substitutional Sb on Si site 1 of plane 4, with 4 Si nearest neighbors, in sample 1 of an amorphous Pt<sub>0.50</sub>Si<sub>0.50</sub> contact to Si by a tunnelling model on HSE06+SOC → log10 of the specific contact resistivity in Ω·cm² -9.37
carbon jump along O–Si(IV)–NH, with the NH group replacing oxygen, at a thick interface between Si(001) and SiO<sub>2</sub> at a strain of +6.0% (site 18 of model A, Si–O–Si angles of 136° and 129°) by PET-MAD (a learned potential) → formation energy with the atom's chemical potential taken in crystalline Si 4.18 eV, E<sub>m</sub> 2.53 eV
the insertion of AlCl into H3Si-SiH3 by HSE06 (PySCF) → ΔE‡_ins 120.22 kJ mol⁻¹, E(products) − E(reactants) -70.75 kJ mol⁻¹, singlet–triplet splitting of the attacking species 269.79 kJ mol⁻¹
O<sub>2</sub> on monolayer rhodium supported on platinum (111) at an oxygen coverage of 3/8 monolayer (oxygen placed away from the pair) by PET-MAD (a learned potential) → dissociation barrier of O<sub>2</sub> 0.00 eV, O<sub>2</sub> dissociative chemisorption energy -5.54 eV
oxygen on a +10% strained beryllium (0001) surface with a layer of copper just beneath the top atomic layer by PET-MAD (a learned potential) → O adsorption energy at 1/4 ML coverage -5.63 eV, differential O adsorption energy from 1/4 to 1/2 ML -6.60 eV, differential E<sub>ad</sub> of O (θ from 1/2 to 1 ML) -6.52 eV, ν(O–surface) at 1/4 ML coverage 378 cm^-1
oxygen on Pt(111) at -2.2% strain by r2SCAN (VASP, free layers: 2, k points: 12, layers: 4) → O adsorption energy at 1/4 ML coverage -0.941 eV, differential O adsorption energy from 1/4 to 1/2 ML -0.505 eV, differential E<sub>ad</sub> of O (θ from 1/2 to 1 ML) 1.19 eV, work function at 1/4 ML relative to the clean surface 0.061 eV
substitutional Sb on Si site 1 of plane 2, with 4 Si nearest neighbors, in sample 2 of an amorphous Co<sub>0.50</sub>Si<sub>0.50</sub> contact to Si by HSE06 (VASP, unrelaxed) → E<sub>seg</sub> (bulk → site) -1.15 eV, n-SBH change -0.631 eV
substitutional Ga on Si site 8 (7 Ti and 2 Si neighbors) in the film of the amorphous Ti<sub>0.50</sub>Si<sub>0.50</sub>/Si contact (sample 15) by a tunnelling model on HSE06+SOC → log10 of the specific contact resistivity in Ω·cm² -8.62
C hopping along Si⁰-Ge(for Si¹⁺)-O at a Si(110)/SiO2 interface, model D (entry 35: Si-Si 2.38 Å, Si-O-Si 140°) by HSE06 → formation energy with the atom's chemical potential taken in crystalline Si 0.924 eV, E<sub>m</sub> 2.43 eV
B dopant occupying void site 3, surrounded by 3 Ti, 4 Ge and 1 Si atoms, in the film of amorphous-Ti<sub>0.50</sub>(Si,Ge)0.50-on-Si<sub>0.5</sub>Ge<sub>0.5</sub> contact sample 16 by r2SCAN (our DFT code, unrelaxed) → E<sub>seg</sub> (bulk → site) -0.306 eV, n-SBH change -0.106 eV
the insertion of SiH(SH) into H3C-SnH3 by OrbMol (a learned potential, on PBE0 structures) → ΔE‡_ins 46.82 kJ mol⁻¹, E(products) − E(reactants) -193.54 kJ mol⁻¹, singlet–triplet splitting of the attacking species 160.05 kJ mol⁻¹
a (10-11) grain boundary in Ru with C in hole 2 and C for its roomy atom, in a 3-fold cell by PET-MAD (a learned potential) → segregation energy normalized by the number of defects 0.0592 eV, grain boundary excess energy 0.446 J/m^2, GB excess volume 0.444 Å
the insertion of CFCl into H3Si-SiH3 by CCSD(T) (Psi4, jul-cc-pV(D+d)Z) → ΔE‡_ins 33.86 kJ mol⁻¹, E(products) − E(reactants) -251.76 kJ mol⁻¹, singlet–triplet splitting of the attacking species 145.34 kJ mol⁻¹
Ru (11-23) grain boundary (structure 2) by PET-MAD (a learned potential) → grain boundary excess energy 1.81 J/m^2, GB excess volume 0.331 Å
Ga-for-Si substitution in layer 2 of a-Ni<sub>0.50</sub>(Si,Ge)0.50/Si<sub>0.5</sub>Ge<sub>0.5</sub> interface sample 1 (site 2, NN: 2 Ge + 2 Si) by r2SCAN → ΔV (doped − undoped) -0.703 Å³, post-dopant-removal residual energy -0.0019 eV, abs(ΔV) remaining after removal of the dopant 0.53 Å³
Rh Σ5(210) grain boundary with P at interstitial site 1 by PET-MAD (a learned potential, grain ang: 18, relaxed ang: 12) → segregation energy normalized by the number of defects -2.37 eV, grain boundary excess energy -0.962 J/m^2, GB excess volume 0.856 Å